| Compound | Symmetry | System | Functional | Remark | γ_surf [J m-2] |
|---|---|---|---|---|---|
| MgCdHgTe3 (010) | #8 | t_film = 9.2 Å | r²SCAN+rVV10 | doubtful: it includes the strain energy of another functional's geometry | 0.3 |
| Ru4Ni (010) | #71 | t_film = 7.4 Å | PET-OMat-S (machine-learned potential) | - | 2.9 |
| CdAlSbSe (11-20) | #160 | t_film = 15.2 Å | mBEEF | doubtful: it includes the strain energy of another functional's geometry | 0.5 |
| TaVB4 (11-20) | #191 | t_film = 6.1 Å | r2SCAN | - | 2.8 |
| Rb4Hg2O | C2/m | (110) surface, 12.3 Å film | HISS | doubtful: it includes the strain energy of another functional's geometry | 0.1 |
| Co5Si | P4/mmm | (110) surface, 7.3 Å film | PET-OMat-S (machine-learned potential) | - | 2.1 |
| NbVMo3 | Cmcm | (110) surface, 8.5 Å film | optB88-vdW | doubtful: it includes the strain energy of another functional's geometry | 3.0 |
| marcasite-type CoSe2 (010) | - | t_film = 14.3 Å | r2SCAN | - | 0.4 |
| Ga4AlAs3Sb2 | R3m | (11-20) surface, 4.1 Å film | PBEsol | - | 0.5 |
| Zr3RhGa5 (10-10) | #189 | t_film = 5.7 Å | HISS | doubtful: it includes the strain energy of another functional's geometry | 1.8 |
| Rh2Cu2Zn3 | R-3m | (0001) surface, 18.1 Å film | LDA | doubtful: it includes the strain energy of another functional's geometry | 1.7 |
| V2WSi2 | P4/mbm | (100) surface, 12.9 Å film | LDA | doubtful: it includes the strain energy of another functional's geometry | 2.8 |
| Zr6N5O (010) | #12 | t_film = 14.5 Å | r2SCAN | - | 3.0 |
| RuRhCo (110) | #107 | t_film = 9.3 Å | HISS | doubtful: it includes the strain energy of another functional's geometry | 1.9 |
| PbTe2 (010) | #58 | t_film = 11.8 Å | PBEsol | - | 0.2 |
| Au5Zn2Al2 | C2/m | (001) surface, 15.5 Å film | HSE06 | doubtful: it includes the strain energy of another functional's geometry | 0.7 |